Q: What does HSE06 give for the vacancy–Al complex (V_{O}–Al_{Ti}) in rutile TiO2 (P42/mnm, no. 136) (charge 0, spin 1/2, about C1 symmetry, nucleus: Ti with 6 O at 1.91 to 2.01 Å, 3.54 Å from the atom with the most spin) (remark: hardly checked against measurements for such a metal; the orbital term is left out, and may be large)?
A: The ⁴⁷Ti anisotropic hyperfine coupling b (A∥ = a + 2b) is -0.55 MHz.